Calculated properties

formula; symmetry; method; shear modulus G [GPa]; Young's modulus (Y) [GPa]; transverse contraction ratio; density [g/cm³]; hydrostatic bulk modulus [GPa]; universal anisotropy index A^U
Y3Rh9Sn3As2; P-62m; r2SCAN; 68.2; 180; 0.32; 9.60; 163; 0.03